[LAK with a full core hole on r2SCAN geometries] low-density amorphous InGaZnO4 (4.75 g/cm³), O atom (of a hydroxyl; neighbours In at 2.18 Å (which has 5 O), In at 2.26 Å (5 O), In at 2.28 Å (5 O); H at 0.999 Å; 1.0 Å from the defect) at interstitial H (charge +1; as a hydroxyl; nearest metals In at 2.5 Å, In at 2.5 Å, Zn at 2.6 Å, In at 2.7 Å and In at 2.7 Å), convolved with a 1 eV broadening function, energies calibrated on the observed peak of ZnO (remark: not checked against measurements; a learned potential made the glass): O K-edge absorption intensity at the top of peak 1 of 2 (as a cross section) = 0.75 Mb, O K-edge XAS peak cross-section (peak 2 of 2) = 1.20 Mb